We ran HSE06 on a sheet of Ge3S2I2 (space group C2/m) (1 layer) and found that its ionization potential is 5.65 eV.
When CsPtF6 (space group R-3m) is calculated with r2SCAN, the formation energy is -1.93 eV/atom.
We ran WC on the (10-10) surface of YAgSn (space group P63mc) (12.1 Å film) and found that its work function is 4.28 eV.
When ordered SrGa1.5Al0.5 (space group #187) is calculated with PBEsol+D3, the density of states within about 0.4 eV of the Fermi level is 0.476 states/eV per atom.
When a neutral Pt-on-Rh antisite in Mg3RhPt2In3 (space group P31m) (54-atom cell) is calculated with HSE12s, the density of states within about 0.4 eV of the Fermi level is 0.361 states/eV per atom.
We ran B1WC on S substituting for O (site 1 of 3) in Mg2ZnO3 (space group Ama2) (1 in 12) and found that its calculated widest gap near the Fermi level is 3.146 eV and its calculated gap between filled and empty levels is 3.146 eV.
When the (10-10) surface of Zr2NiZn3 (space group P63/mmc) (13.2 Å film) is calculated with AM05, the density of states within about 0.2 eV of the Fermi level is 1.002 states/eV per atom.
When an As_Sb center in ordered GaP0.75Sb0.25 (space group #38) (substituted fraction x = 1/4) is calculated with r2SCAN, the lattice constant a is 3.952 Å, the lattice constant b is 7.921 Å, the lattice constant c is 11.19 Å, the mean distance from the doped site to its 4 nearest neighbours is 2.413 Å and the change in volume per atom is -1.689 %.
We ran MACE-MPA-0 (machine-learned potential) on a neutral V_Mn center in MnFeAl2 (space group #63) (32-atom cell, chemical potentials of the pure elements) (remark: doubtful) and found that its formation energy is 0.04 eV.
We ran r2SCAN on a neutral V_Zn center (4-fold site) in Sr2Au4AgZn3 (space group #115) (30 atoms/cell) and found that its mean outward shift of the defect site's first shell of neighbours is 0.166 Å and its largest shift of a host atom is 0.213 Å.
When Ti5C4O (space group #166) is calculated with r2SCAN, the lattice constant a is 3.058 Å and the lattice constant c is 37.43 Å.
When La4PdAg3 (space group #123) is calculated with PET-OMat-S (machine-learned potential), the shear modulus (Hill average) is 12.17 GPa, the Young's modulus (Hill average) is 33.87 GPa, the elastic constant C11 is 73.63 GPa, the elastic constant C12 is 41.16 GPa, the elastic constant C13 is 41.83 GPa and the elastic constant C33 is 70.90 GPa.